First-principles data

Q: What does RPBE on rescaled PBEsol geometries give for the (7 1̄ 1) free surface of cubic rhodium (Fm3̄m) (vicinal to (100), no surface reconstruction) (remark: not checked against measurements)?
A: The work function Φ is 4.75 eV.

Q: What does r²SCAN+rVV10 give for Ta(110) with Ga on 1/4 of the lattice sites of the first layer (remark: the added element's arrangement is assumed)?
A: The work function Φ is 4.50 eV.

In the lab, Al (fcc, Fm-3m) shows a work function of 4.19 eV.
Q: What does RPBE on rescaled PBEsol geometries give for a cubic aluminum(553) slab (Fm3̄m) (vicinal to (111), no surface reconstruction) (remark: not checked against measurements)?
A: The work function Φ is 3.99 eV.

In the lab, VSi2 (P6222) shows a work function of 3.2 eV (298 K).
Q: What does RPBE//rev-vdW-DF2 give for the (10-13) surface of VSi2 (P6222) (outer planes as cut: Si/V2/Si/Si2 at depths of 0.0/0.3/0.7/1.0 Å) (remark: not checked against measurements)?
A: The work function Φ is 3.87 eV.

Task: estimate the r²SCAN+rVV10 result for the (0001) facet of Ru.
Answer: work function Φ 5.15 eV

Q: What does RPBE on r²SCAN+rVV10 geometries give for bare θ-TaN(0001), ending in Ta?
A: The work function Φ is 4.93 eV.

Task: estimate the DFT (PBEsol) result for Cu(100) under 1.5% of biaxial tension.
Answer: work function Φ 4.61 eV

Q: What does r²SCAN+rVV10//rev-vdW-DF2 give for an orthorhombic Rh₂Si(012) slab (Pnma) (outer planes as cut: Si/Si/Rh/Rh at depths of 0.0/0.2/0.4/0.5 Å, axes: 5.5 × 3.9 × 7.4 Å) (remark: not checked against measurements)?
A: The work function Φ is 4.87 eV.

Q: What does r²SCAN+rVV10//rev-vdW-DF2 give for an orthorhombic titanium monosilicide(011) slab (Pnma) (outer planes as cut: Ti2/Si2/Si2/Ti2 at depths of 0.0/0.8/1.4/2.2 Å, axes: 6.5 × 3.6 × 5.0 Å) (remark: not checked against measurements)?
A: The work function Φ is 3.59 eV.

Q: What does optB88-vdW//rev-vdW-DF2 give for a cubic IrAl(100) slab (Pm3̄m) (outer planes as cut: Al/Ir/Al/Ir at depths of 0.0/1.5/3.0/4.5 Å) (remark: not checked against measurements)?
A: The work function Φ is 4.54 eV.

Task: estimate the RPBE on rescaled PBEsol geometries result for a nickel disilicide(331) slab (unreconstructed fluorite lattice, miscut from (111), terraces capped by a whole Si-Ni-Si triple layer, energetically preferred edge in PBEsol with chemical potentials halfway between their limits, 6-coordinate Ni as the most undercoordinated atom, bulk stoichiometry preserved) (remark: not checked against measurements).
Answer: work function Φ 4.59 eV

Task: estimate the RPBE//rev-vdW-DF2 result for a monoclinic CuAl(110) slab (C2/m) (outer planes as cut: Cu/Al/Cu/Cu at depths of 0.0/0.4/0.6/1.0 Å, axes: 12.1 × 4.1 × 6.9 Å) (remark: not checked against measurements).
Answer: work function Φ 4.22 eV